MACE-MPA-0 (machine-learned potential) gives Cs₂CuAuCl₂Br₄ (I4/mmm) a G_VRH of 4.24 GPa, a VRH-averaged elastic modulus E of 11.40 GPa, an elastic stiffness c11 of 19.36 GPa, an elastic stiffness c12 of 13.87 GPa, an elastic stiffness c13 of 4.02 GPa and an elastic stiffness c33 of 27.35 GPa. MACE-MPA-0 (machine-learned potential) predicts that Rh₂CoPtAl₄ (R3̄m) has a G_VRH of 67.36 GPa, a VRH-averaged elastic modulus E of 181.2 GPa, an elastic stiffness c11 of 311.1 GPa, an elastic stiffness c12 of 148.9 GPa, an elastic stiffness c13 of 127.2 GPa and an elastic stiffness c33 of 325.2 GPa. PET-OMat-S (machine-learned potential) predicts that Hf2CrRh (P4/mmm) has a G_VRH of 62.10 GPa, a VRH-averaged elastic modulus E of 164.3 GPa, an elastic stiffness c11 of 224.8 GPa, an elastic stiffness c12 of 125.1 GPa, an elastic stiffness c13 of 113.3 GPa and an elastic stiffness c33 of 238.9 GPa. SevenNet-0 (machine-learned potential) gives BaYAlO₄ (Imma) a G_VRH of 25.15 GPa, a VRH-averaged elastic modulus E of 69.57 GPa, an isotropic Poisson ratio (VRH) of 0.383, a polycrystalline longitudinal elastic wave velocity vl of 5.173 km s⁻¹, a vt (polycrystal) of 2.253 km s⁻¹ and a θD^el of 305.9 K. MACE-MPA-0 (machine-learned potential) gives CdScSbS (R3m) (lattice fixed to that of CdInSbS) a G_VRH of 7.86 GPa, a VRH-averaged elastic modulus E of 21.73 GPa, an elastic stiffness c11 of 40.99 GPa, an elastic stiffness c12 of 24.46 GPa, an elastic stiffness c13 of 25.27 GPa and an elastic stiffness c33 of 45.52 GPa. PET-MAD-S 1.6 (machine-learned potential) predicts that PbSn₄Te₅ (R3̄m) has a G_VRH of 20.52 GPa, a VRH-averaged elastic modulus E of 52.16 GPa, an elastic stiffness c11 of 64.37 GPa, an elastic stiffness c12 of 18.48 GPa, an elastic stiffness c13 of 30.94 GPa and an elastic stiffness c33 of 52.29 GPa. MACE-MPA-0+D3(BJ) (machine-learned potential) gives BeZn₃SeTe₃ (Amm2) a G_VRH of 24.44 GPa, a VRH-averaged elastic modulus E of 64.35 GPa, an isotropic Poisson ratio (VRH) of 0.317, a polycrystalline longitudinal elastic wave velocity vl of 4.085 km s⁻¹, a vt (polycrystal) of 2.117 km s⁻¹ and a θD^el of 240.0 K. PET-OMat-S (machine-learned potential) predicts that TaPt₄Al₅ (P4/mmm) has a G_VRH of 36.00 GPa, a VRH-averaged elastic modulus E of 101.0 GPa, an elastic stiffness c11 of 189.6 GPa, an elastic stiffness c12 of 166.1 GPa, an elastic stiffness c13 of 166.2 GPa and an elastic stiffness c33 of 189.2 GPa. MACE-MPA-0 (machine-learned potential) gives SnSbO₄ (I4̄m2) a G_VRH of 29.39 GPa, a VRH-averaged elastic modulus E of 81.84 GPa, an elastic stiffness c11 of 224.5 GPa, an elastic stiffness c12 of 62.49 GPa, an elastic stiffness c13 of 101.4 GPa and an elastic stiffness c33 of 161.2 GPa. MACE-MPA-0 (machine-learned potential) gives Fe₄CoPd₂Ni (P4/mmm) a G_VRH of 65.06 GPa, a VRH-averaged elastic modulus E of 171.8 GPa, an elastic stiffness c11 of 264.2 GPa, an elastic stiffness c12 of 62.03 GPa, an elastic stiffness c13 of 135.2 GPa and an elastic stiffness c33 of 251.1 GPa. PET-OMat-S+D3(BJ) (machine-learned potential) predicts that Ca₂MnSbO₆ (C2/m) (remark: not the ground state) has a G_VRH of 65.68 GPa, a VRH-averaged elastic modulus E of 169.8 GPa, an isotropic Poisson ratio (VRH) of 0.293, a polycrystalline longitudinal elastic wave velocity vl of 6.790 km s⁻¹, a vt (polycrystal) of 3.675 km s⁻¹ and a θD^el of 532.6 K. MACE-MPA-0 (machine-learned potential) predicts that Sc₃IrCu₂Al₃ (P6̄2m) has a G_VRH of 42.10 GPa, a VRH-averaged elastic modulus E of 109.3 GPa, an elastic stiffness c11 of 131.8 GPa, an elastic stiffness c12 of 55.34 GPa, an elastic stiffness c13 of 77.25 GPa and an elastic stiffness c33 of 134.5 GPa.